Calculated properties

Calculations on Sc3O (space group R-3c) with r²SCAN yield a bulk modulus of 93 GPa. With r²SCAN, we obtain for cubic ScCu₄Zn (space group F4̄3m) a bulk modulus of 131 GPa. Calculations on TiMo3B4 (space group Amm2) with r²SCAN yield a bulk modulus of 300 GPa. Calculations on monoclinic TlV₂Cl₈ (space group C2/m) with r2SCAN+U+rVV10 yield a bulk modulus of 13 GPa. With r²SCAN, we obtain for orthorhombic CaCo₂Si₃ (space group Cmcm) a bulk modulus of 144 GPa. Calculations on tetragonal HfZrNi₂Pd₂In₂ (space group P4̄m2) with r²SCAN yield a bulk modulus of 155 GPa. Calculations on rhombohedral AgAl₇ (space group R3̄m) with r²SCAN yield a bulk modulus of 96 GPa. Calculations on orthorhombic ScTi₂Sb (space group Cmcm) with r²SCAN yield a bulk modulus of 97 GPa. Calculations on monoclinic Y₆Se₅ (space group C2/m) with r2SCAN+rVV10 yield a bulk modulus of 78 GPa. Calculations on tetragonal Sr₂CoPtN (space group P4/mmm) with r²SCAN yield a bulk modulus of 78 GPa. With r²SCAN, we obtain for monoclinic Hf₂Ti₂N₃ (space group C2/m) a bulk modulus of 232 GPa. Calculations on trigonal ScZrCu₂Sn₂ (space group P3m1) with r²SCAN yield a bulk modulus of 101 GPa.